DFT results

Within CCSD(T)//PBE0-D3(BJ), the gas-phase reaction ZrBr3 → ZrBr2 + Br (remark: not checked against measurements; a ground state's spin is unsure) is found to have a reaction enthalpy at 298 K of 445.3 kJ mol⁻¹.

hydrogen interstitial defect in amorphous In-Ga-Zn oxide of metal composition In:Ga:Zn = 1:1:2 (charge -1, with H bonded to Zn at 1.82 Å, In at 1.93 Å, and 2.48 Å from the nearest O) was studied in DFT (r2SCAN) (remark: a learned potential made the glass; this method's wavenumbers just missed their lab check), where its maximum harmonic vibrational wavenumber of H equals 1152 cm⁻¹ and its Bader charge of H equals -0.43 e.

Within a collision-limit estimate on PBE0-D3(BJ), the gas-phase reaction In(mmp)3 → In(mmp)2 + mmp (mmp: 1-methoxy-2-methyl-2-propoxo) (remark: not checked against measurements) is found to have a log10 of the upper limit to the high-pressure-limit rate constant (s⁻¹) at 200 °C of -15.2, a log10 of the upper limit to the high-pressure-limit rate constant (s⁻¹) at 300 °C of -8.7 and a log10 of the upper limit to the high-pressure-limit rate constant (s⁻¹) at 400 °C of -4.2.

Si (space group #227) (under a constant hydrostatic pressure of 8 GPa, in tension along [111], other stresses relaxed, stress and strain counted from the hydrostatic state) was studied in DFT (r2SCAN), where its volume strain εV in tension at ε = 15% equals 9.2 %, its volume strain εV in tension at ε = 17.5% equals 10.7 %, its volume strain εV in tension at ε = 20% equals 12.4 %, its volume strain εV in tension at ε = 22.5% equals 13.6 %, its volume strain εV in tension at ε = 25% equals 14.8 % and its volume strain εV in tension at ε = 27.5% equals 15.8 %.

An S atom (bonded to 3 Mo at 2.38 to 2.41 Å and 1 Hf at 2.92 Å; 1.5 Å into the monolayer MoS2 from the interface) in a stack of amorphous HfO2 on monolayer MoS2 was studied in PBEsol ΔSCF on HSE06+D3(BJ) geometries (remark: atoms' shifts narrowly missed their lab check; one small model of the interface), where its core-level S 2p binding-energy shift (relative to the mean line inside the monolayer MoS2) equals 0.31 eV, its initial-state part of the S 2p shift (relative to the mean line inside the monolayer MoS2) equals 0.30 eV and its final-state (screening) part of the S 2p shift (relative to the mean line inside the monolayer MoS2) equals 0.01 eV.

Within harmonic transition-state theory on RPBE//rev-vdW-DF2, the elementary step Mo(NH)F3* → MoF3* + NH* on the Mo/N termination of β-Mo2N(001) is found to have a log10 of the forward rate constant in s⁻¹ at 200 °C of -5.4, a log10 of the forward rate constant in s⁻¹ at 300 °C of -2.2, a log10 of the forward rate constant in s⁻¹ at 400 °C of 0.1 and a base-10 logarithm of the per-site reverse rate constant in s⁻¹ at 300 °C and unit coverages of 2.5.

The reaction Zr(NMe2)4 → Zr(NMe2)3* + NMe2* (Zr(NMe2)4 = tetrakis(dimethylamido)zirconium) on amorphous Al2O3 film surface with an areal OH density of 7.2/nm² (1.11 nm² cell, gas at 10 Pa) was studied in transition-state theory on rev-vdW-DF2//r2SCAN+rVV10 (remark: this method missed its lab check on sticking probabilities; crowded by its periodic images; includes a surface proton's move; one patch of a glass that a learned potential made; other bonds change too; the product can fall back, so it assumes a further step that takes 1 s; the saddle may be that of another motion; the slab has a lower form; with estimated vibrations), where its base-10 logarithm of the per-site net rate in s⁻¹ at 150 °C, assuming no competing reactions equals -9.1, its base-10 logarithm of the per-site net rate in s⁻¹ at 250 °C, assuming no competing reactions equals -11.2, its base-10 logarithm of the per-site net rate in s⁻¹ at 350 °C, assuming no competing reactions equals -12.8 and its base-10 logarithm of the per-site net rate in s⁻¹ at 450 °C, assuming no competing reactions equals -13.9.

non-polar orthorhombic (Pbcn) HfO2 with Sn on 25% of the cation sites (stress-free, one quasi-random Hf24Sn8O64 cell) was studied in HSE06 on r2SCAN+rVV10 geometries (remark: not checked against measurements), where its HOMO energy relative to the polar Pca2_1 phase, anion-aligned equals -0.33 eV and its conduction band edge relative to that of the polar Pca21 phase, with levels aligned at the anions equals 0.26 eV.

Within HSE06 on r2SCAN+rVV10 geometries, Si-for-Al substitution at the (21-30) 180° domain wall of wurtzite-structure AlN (an IDB* with a kink every 2½ cells, whose step moves those kinks, at +2% biaxial strain across the polar axis, charge +1, one defect per 82 Å² of wall) (remark: not checked against measurements) is found to have a domain-wall motion barrier without the defect, for the same wall area of 0.824 eV.

The reaction HfCl4 → HfCl3* + Cl* (dissociative adsorption) on bare hexagonal La2O3(0001) (1.20 nm² cell) was studied in rev-vdW-DF2//r2SCAN+rVV10 (remark: not checked against measurements), where its E_ads of the unreacted molecule (negative = bound) equals -2.39 eV, its reaction energy relative to the separated reactants equals -1.84 eV and its energy of the product at the best site found, relative to the separated reactants equals -2.53 eV.

Within PBE0-D3(BJ)/SMD//B3LYP-D4 with no outer waters, the aqueous conversion of [Fe(C7H3NO4)(H2O)3]⁺ (distorted octahedral, sextet, ligand bound by 2 carboxyl O and 1 ring N) to [Fe(C7H3NO4)(H2O)4]⁺ (pentagonal bipyramidal, sextet, ligand bound by 2 carboxyl O and 1 ring N) (balanced by liquid water; ligand, in any protonation state: dipicolinate) (remark: not checked against measurements) is found to have a ΔG°(25 °C) of 15.6 kJ mol⁻¹.

the surface reaction CH3OH* + F* ⟶ CH3O* + HF* on the Rh(111) slab was studied in harmonic transition-state theory on optB88-vdW//rev-vdW-DF2 (remark: the same calculation in rev-vdW-DF2 missed its lab check on barriers; a lower minimum lies just before the saddle), where its log10 of the forward rate coefficient in s⁻¹ per surface site at 200 °C, for unit coverages of the reactants equals 12.4, its log10 of the forward rate coefficient in s⁻¹ per surface site at 300 °C, for unit coverages of the reactants equals 12.6 and its log10 of the forward rate coefficient in s⁻¹ per surface site at 400 °C, for unit coverages of the reactants equals 12.7.

The etch step *Ti + *OH + HBr(g) → *Ti-Br + H2O(g) (HBr turning OH into H2O, with its Br going to Ti; once the site has reacted with 1 HBr) on bare TiO2-terminated tetragonal SrTiO3(001) (1.21 nm² cell) was studied in HSE06-D3(BJ)//r2SCAN+rVV10 (remark: not checked against measurements; a barrierless path may exist; the reference surface relaxed to a lower form), where its intrinsic activation energy (relative to the adsorbed reactant) equals 0.26 eV, its ETS − E_separated reactants equals -0.56 eV, its barrier for the reverse step, starting from the adsorbed products equals 0.70 eV and its overall barrier including desorption (largest rise from any state to a later one) equals 0.78 eV.

Cl2 on the bare tungsten (110) surface (coverage 0.88 per nm², reacted: split into 2 × Cl (on W), 1 Cl-Cl bond opened) was studied in rev-vdW-DF2 (remark: the same calculation in r2SCAN+rVV10 missed its lab check), where its reactive adsorption energy from the gas (negative if exothermic) equals -5.70 eV.

Interstitial O in monoclinic HfO2 (space group P21/c) (in its lowest form at each charge) was studied in DD-r2SCAN (remark: not checked against measurements), where its relaxation volume at charge -2, Fermi level at the top of the valence band equals 4.2 Å³, its charge-state -2 relaxation volume, Fermi level pinned to the conduction band edge equals 1.7 Å³, its change in formation energy per unit tensile biaxial strain in the (001) plane for charge state -2 with the Fermi level at the valence band maximum equals 30 meV/% and its first derivative of the defect formation energy with respect to tensile strain, [100] uniaxial stress, q = -2, Fermi level pinned at the top of the valence band equals -21 meV/%.

The reaction Si-O + HF → Si-F + H-O of one molecule with one Si-O bond in organosilicate glass (SiCOH) with one methyl group to each Si (modelled as Si22C22O33H66) (at the bond with the lowest transition state found) was studied in r2SCAN+rVV10 (remark: barely checked against measurements; the glass is a bond-switching model; probably about 0.2 eV too low, to judge by coupled cluster on molecules; a higher saddle may lie on the way), where its E_act with respect to the molecule's most favorable state next to the bond equals 1.11 eV.

F on O's site in amorphous In-Ga oxide (In:Ga = 1:5) (mean over sites, Fermi level at the conduction band minimum, against ½F2 and ½O2) was studied in hybrid DFT (HSE06) (remark: a learned potential made the glass; not checked against measurements; some of its traps are shallow in r2SCAN, and may ionise in a larger cell), where its E^f (q = -1) equals 0.67 eV.

silicon-doped HfO2 in the polar Pca2_1 phase, Si on 6.25% of cation sites ((001) film at -1% biaxial strain, one quasi-random Hf30Si2O64 cell, uniform polarization reversal with the polar and spacer layers swapping roles) was studied in r2SCAN+rVV10, where its mean anion–cation relative displacement equals 0.471 Å and its path-averaged dynamical charge of the anion equals -1.95 e.

A H interstitial (H(i)) in 2H-MoS2 (space group #194) (2H polytype, at the measured lattice, charge -1, Cs symmetry, local vibrational mode: the highest of 3, mainly a stretch of S-H) was studied in DFT (r2SCAN) (remark: rough, as the stretch pulls hard on its neighbours), where its harmonic frequency equals 1809 cm⁻¹, its harmonic wavenumber with deuterium substituted for the hydrogen atom of the defect equals 1294 cm⁻¹ and its vibrational frequency in the harmonic approximation with one sulfur-32 atom 1.43 Å from the defect's hydrogen replaced by sulfur-34 equals 1808 cm⁻¹.

Within DD-r2SCAN, Ni substituting for Si (NiSi) in 4H-SiC (space group #186) (in its lowest form at each charge) (remark: not checked against measurements) is found to have a lowest eigenvalue of the elastic dipole tensor in charge state 0 (positive for lattice expansion) of -2.4 eV, an intermediate eigenvalue of the elastic dipole tensor in charge state 0 (positive for lattice expansion) of 5.0 eV and an elastic dipole tensor, max. principal value (q = 0, > 0 for expansion) of 5.7 eV.

SiBr2CH3* dissociation to CH3* + SiBr2* on Si-terminated WSi2(112) (tetragonal phase) was studied in harmonic transition-state theory on rev-vdW-DF2 (remark: this method missed its lab check on barriers; only an estimate, as no saddle converged), where its log10 of the forward rate constant in s⁻¹ at 200 °C equals 2.3, its log10 of the forward rate constant in s⁻¹ at 300 °C equals 4.1, its log10 of the forward rate constant in s⁻¹ at 400 °C equals 5.3 and its base-10 logarithm of the per-site reverse rate constant in s⁻¹ at 300 °C and unit coverages equals 1.6.

Within B2GP-PLYP-D3(BJ)//ωB97X-D3(BJ), gaseous Si(SiCl3)Cl2 (name: dichloro(trichlorosilyl)silicon) (remark: not checked against measurements) is found to have an IP_vert of 8.55 eV, a VEA of 2.12 eV, an adiabatic electron affinity of 3.05 eV and an anion VDE of 3.77 eV.

NiSrGe (space group #62) (r2SCAN structure, axes b < a < c) was studied in r2SCAN+SOC + Boltzmann transport with a constant mean free path (remark: the same calculation in r2SCAN missed its lab check; so anisotropic that a polycrystal's value can lie far from the mean), where its Hall carrier density at 295 K from the absolute value of the average Hall coefficient equals 2.18 ×10²² cm⁻³ and its carrier Hall mobility normalised to a mean free path of 1 nm at 295 K equals 1.08 cm2/V·s.

OBO* → BO* + O* on Mo(110) was studied in rev-vdW-DF2, where its oxygen-boron distance in the activated complex (bond being broken) equals 1.81 Å, its rigid-slab imaginary frequency at the first-order saddle point, given as a positive number equals 366 cm⁻¹, its Q_ads^TS (Bader, net) equals -1.63 e and its ZPE correction to Ea,fwd equals -0.04 eV.